Simulation summary

| crystal | symmetry | method | remark | S_F, summed over both spins [Å⁻²] | average Fermi velocity [×10⁵ m/s] | DOS at E_F [states/(eV atom)] |
|---|---|---|---|---|---|---|
| Co2ZrSi2 | I4/mmm | RPBE | not checked against measurements | 24.2 | 4.65 | 0.487 |
| CsCl-type LiAg | Pm-3m | r2SCAN | not checked against measurements | 31.5 | 11.9 | 0.274 |
| CuBe2 | Fd-3m | r2SCAN + spin-orbit coupling | not checked against measurements | 22.9 | 9.40 | 0.140 |